First-principles data

At the DFT-PBE level, RuCo2NiSi8 (space group C2/m, no. 12) ((010) in-plane biaxial strain of -0.5%) (remark: doubtful: the average over energy may be far from the value at the Fermi level itself, and can even change the other way) shows a density of states within about 0.4 eV of the Fermi level of 0.370 states/eV per atom.
According to DFT (r2SCAN), Co3Ni4Sn4 (space group P3m1, no. 156) has a density of states within about 0.4 eV of the Fermi level of 0.667 states/eV per atom, a spin polarisation near the Fermi level of -40.92 % and a largest spin moment on one atom of 1.423 μB.
At the DFT-PBEsol level, TaSiC2 (space group P3m1) (-4.5% uniaxial strain along [11-20], other dimensions held) shows a density of states within about 0.4 eV of the Fermi level of 0.351 states/eV per atom.
At the DFT-PBEsol level, NbZrGe2O8 (space group I-4m2) shows a density of states within about 0.4 eV of the Fermi level of 0.302 states/eV per atom.
According to DFT-PBE, Co4NiGe10 (space group I4/mmm, no. 139) has a density of states within about 0.4 eV of the Fermi level of 0.460 states/eV per atom.
According to PBE+D3(BJ), Fe4AsPCl2 (space group P4mm, no. 99) has a density of states within about 0.4 eV of the Fermi level of 0.614 states/eV per atom, a spin polarisation near the Fermi level of -5.99 % and a largest spin moment on one atom of 2.299 μB.
At the DFT (r2SCAN) level, Os3NiSb3As5 (space group Pm) (-1% biaxial strain in the (001) plane) (remark: doubtful) shows a density of states within about 0.4 eV of the Fermi level of 0.250 states/eV per atom.
According to TPSS, WHf2SnS8 (space group C2/m, no. 12) has a density of states within about 0.4 eV of the Fermi level of 0.323 states/eV per atom.